Simulation summary

Task: estimate the r2SCAN result for Sr2BN2H [Pnma].
Answer: calculated minimum direct band gap 3.40 eV